First-principles data

the aqueous oxidation of the Ge-Si bond of Ge(SiH3)(OH)2-SiH3 (a cluster model of SiGe) by H2O2, 4 further explicit waters, etchant at 1 mol/L, multistep oxidation by r²SCAN-D4/SMD//B3LYP-D4 (remark: this method missed its lab check; ωB97M-V's barriers for Ge and SiGe are far above those from measured etch rates) → effective activation Gibbs energy at 25 °C (maximum rise above the lowest preceding minimum, reactants included) 61.6 kJ/mol, log₁₀(k_TST/s⁻¹) per bond (25 °C, [etchant] = 1 M) 2.0
Ga-P cleavage by aqueous acetic acid in a Ga(OH)2(H2O)-PH2 cluster representing GaP, 3 additional explicit H₂O, etchant at 1 mol L⁻¹, path starting with binding of the new group at the metal center by ωB97M-V/C-PCM//B3LYP-D4 (remark: this method missed its lab check; the metal has fewer neighbors than in many solids, so may react far more easily than its film; the metal may hold too few waters; ωB97M-V's barriers on metals are below measured ones) → effective activation Gibbs energy at 25 °C (maximum rise above the lowest preceding minimum, reactants included) 72.7 kJ/mol, log₁₀(k_TST/s⁻¹) per bond (25 °C, [etchant] = 1 M) 0.1
aqueous cleavage of the Si-O bond of SiF2-O in the ring SiF2O(SiH2O)4 (a cluster model of SiO2) by acid hydrolysis with H3O⁺, 1 M etchant, 3 more waters treated explicitly, associative channel by ωB97M-V/C-PCM//B3LYP-D4 (remark: this method missed its lab check; probably too high, as the hydronium must stay beside the bond) → effective activation Gibbs energy at 25 °C (maximum rise above the lowest preceding minimum, reactants included) 91.4 kJ/mol, log₁₀(k_TST/s⁻¹) per bond (25 °C, [etchant] = 1 M) -3.2
the aqueous cleavage of the Si-O bond of Si(CH3)(OH)2-OH (a cluster model of a low-k organosilicate) by HF with H3O⁺, 3 further explicit waters, etchant at 1 mol/L, its parts already together, associative path by PBE0-D3(BJ)/SMD//B3LYP-D4 (remark: this method missed its lab check) → effective activation Gibbs energy at 25 °C (maximum rise above the lowest preceding minimum, reactants included) 66.8 kJ/mol, log10 of the reaction rate per bond in 1/s from the Eyring equation at 25 °C with the preassociated etchant complex at 1 M 1.1
aqueous cleavage of the Ge-O bond of Ge(OH)3-OSiH3 (a cluster model of SiGe's oxide) by NH2OH (by its O), 1 M etchant, 3 more waters treated explicitly, associative channel, distinct from the lowest-lying path found by PBE0-D3(BJ)/SMD//B3LYP-D4 (remark: this method missed its lab check) → effective activation Gibbs energy at 25 °C (maximum rise above the lowest preceding minimum, reactants included) 58.4 kJ/mol
NH3-assisted hydrolysis of the Zr–O bond in the ZrO2 cluster model Zr(OH)3-OZr(OH)3 in aqueous solution, 3 extra explicit H2O, [etchant] = 1 M, hydrolysis pathway by LC-ωPBE-D3(BJ)/SMD//B3LYP-D4 (remark: this method missed its lab check; rough, as its top isn't a saddle; the metal has fewer neighbors than in many solids, so may react far more easily than its film; the metal may hold too few waters; ωB97M-V's barriers on metals are below measured ones; forms with a further bridge, which can be much lower, were left out) → effective activation Gibbs energy at 25 °C (maximum rise above the lowest preceding minimum, reactants included) 47.4 kJ/mol, log₁₀(k_TST/s⁻¹) per bond (25 °C, [etchant] = 1 M) 4.5
aqueous-phase oxidation of SiH2(OH)-GeH3 (a cluster representing SiGe) at the Si-Ge bond by the HO2⁻ ion, 1 M etchant, +3 explicit H2O, multi-step oxidation by PBE0-D3(BJ)/SMD//B3LYP-D4 (remark: this method missed its lab check; ωB97M-V's barriers for Ge and SiGe are far above those from measured etch rates) → effective activation Gibbs energy at 25 °C (maximum rise above the lowest preceding minimum, reactants included) 40.9 kJ/mol, log₁₀(k_TST/s⁻¹) per bond (25 °C, [etchant] = 1 M) 5.6
cleavage by aqueous HF of the Zr–N bond in a Zr(OH)3-NH2 cluster modeling the oxidized surface of zirconium nitride, 3 additional explicit H₂O, etchant at 1 mol L⁻¹, path starting with binding of the new group at the metal center by ωB97M-V/SMD//B3LYP-D4 (remark: this method missed its lab check; the metal has fewer neighbors than in many solids, so may react far more easily than its film; the metal may hold too few waters; ωB97M-V's barriers on metals are below measured ones) → effective activation Gibbs energy at 25 °C (maximum rise above the lowest preceding minimum, reactants included) 49.7 kJ/mol, log₁₀(k_TST/s⁻¹) per bond (25 °C, [etchant] = 1 M) 4.1
aqueous cleavage of the Si-H bond of Si(OSiH3)3-H (a cluster model of silicon's native oxide) by F⁻, 1 M etchant, 3 more waters treated explicitly, associative channel by r²SCAN-D4/SMD//B3LYP-D4 (remark: this method missed its lab check) → effective activation Gibbs energy at 25 °C (maximum rise above the lowest preceding minimum, reactants included) 63.8 kJ/mol, log₁₀(k_TST/s⁻¹) per bond (25 °C, [etchant] = 1 M) 1.6
aqueous cleavage of the Si-O bond of Si(OH)3-OSO2OH (a cluster model of SiO2 in sulfuric acid) by water, extra explicit H2O: 3, medium: pure water, mechanism: associative by PBE0-D3(BJ)/SMD//B3LYP-D4 (remark: this method missed its lab check) → effective activation Gibbs energy at 25 °C (maximum rise above the lowest preceding minimum, reactants included) 40.5 kJ/mol, log10(k_Eyring/s⁻¹) per bond at 25 °C in pure water 5.7
wet-etch reaction in which HF in water breaks the Si-Si bond of silicon modeled as a SiH(OH)2-SiH3 cluster, 1 M etchant, 3 more waters treated explicitly, associative channel by r²SCAN-D4/SMD//B3LYP-D4 (remark: this method missed its lab check) → effective activation Gibbs energy at 25 °C (maximum rise above the lowest preceding minimum, reactants included) 64.4 kJ/mol, log₁₀(k_TST/s⁻¹) per bond (25 °C, [etchant] = 1 M) 1.5
the aqueous cleavage of the Si-N bond of Si(NH2)3-NHSiH3 (a cluster model of silicon nitride) by HF2⁻, 3 further explicit waters, etchant at 1 mol/L, associative path by ωB97M-V/SMD//B3LYP-D4 (remark: this method missed its lab check; probably overstates the barrier, as another protonated group would leave first; ωB97M-V's Si-N barriers are far below those from measured etch rates) → effective activation Gibbs energy at 25 °C (maximum rise above the lowest preceding minimum, reactants included) 65.0 kJ/mol, log₁₀(k_TST/s⁻¹) per bond (25 °C, [etchant] = 1 M) 1.4, log k_2 (Eyring, per bond, k_2 in M⁻¹ s⁻¹, 25 °C, infinite dilution) 5.7
aqueous cleavage of the Si-O bond of Si(OH)-O at a corner of the prism Si6O9, on the edge between its two triangles, whose other corners bear H (a cluster model of SiO2) by H3PO4, 1 M etchant, 3 more waters treated explicitly, associative channel by r²SCAN-D4/SMD//B3LYP-D4 (remark: this method missed its lab check) → effective activation Gibbs energy at 25 °C (maximum rise above the lowest preceding minimum, reactants included) 78.0 kJ/mol, log₁₀(k_TST/s⁻¹) per bond (25 °C, [etchant] = 1 M) -0.9
the aqueous cleavage of the Si-O bond of SiH(OSiH3)2-OSiH3 (a cluster model of hydrogen silsesquioxane) by water (helped by H3PO4), 3 further explicit waters, etchant at 1 mol/L, associative path by ωB97M-V/C-PCM//B3LYP-D4 (remark: this method missed its lab check) → effective activation Gibbs energy at 25 °C (maximum rise above the lowest preceding minimum, reactants included) 80.2 kJ/mol, log₁₀(k_TST/s⁻¹) per bond (25 °C, [etchant] = 1 M) -1.2
the aqueous cleavage of the B-N bond of B(OH)2-NHB(NH2)2 (a cluster model of boron nitride) by F⁻, 3 further explicit waters, etchant at 1 mol/L, an alternative to the lowest path found, associative path by ωB97M-V/C-PCM//B3LYP-D4 (remark: this method missed its lab check) → effective activation Gibbs energy at 25 °C (maximum rise above the lowest preceding minimum, reactants included) 85.0 kJ/mol
wet-etch step in which aqueous F⁻ with NH4⁺ cleaves the Si-Si bond of Si(SiH3)(OH)2-SiH3 (cluster model of Si), explicit solvation by 3 extra waters, 1 molar etchant in preassociated form, associative channel by LC-ωPBE-D3(BJ)/SMD//B3LYP-D4 (remark: this method missed its lab check) → effective activation Gibbs energy at 25 °C (maximum rise above the lowest preceding minimum, reactants included) 63.9 kJ/mol, log10 of the reaction rate per bond in 1/s from the Eyring equation at 25 °C with the preassociated etchant complex at 1 M 1.6